crystal  space group  theory  result
HfTi2NiPd3As4  Pm  r²SCAN  mean Bader atomic volume of hafnium 13.4 Å^3; mean Bader atomic volume of titanium 10.5 Å^3; mean Bader atomic volume of nickel 12.6 Å^3; mean Bader atomic volume of palladium 18.0 Å^3; mean Bader atomic volume of arsenic 20.4 Å^3
K2MgU3O11  R-3c  r²SCAN  mean Bader atomic volume of potassium 18.9 Å^3; mean Bader atomic volume of magnesium 5.0 Å^3; mean Bader atomic volume of uranium 13.9 Å^3; mean Bader atomic volume of oxygen 14.5 Å^3
chlorothionite (K2Cu(SO4)Cl2)  -  r2SCAN+U  mean Bader atomic volume of potassium 20.0 Å^3; mean Bader atomic volume of copper 11.2 Å^3; mean Bader atomic volume of sulfur 3.6 Å^3; mean Bader atomic volume of chlorine 31.9 Å^3; mean Bader atomic volume of oxygen 17.0 Å^3
Hf5MoFe4  P4/mmm  r²SCAN  mean Bader atomic volume of hafnium 14.2 Å^3; mean Bader atomic volume of molybdenum 20.8 Å^3; mean Bader atomic volume of iron 17.2 Å^3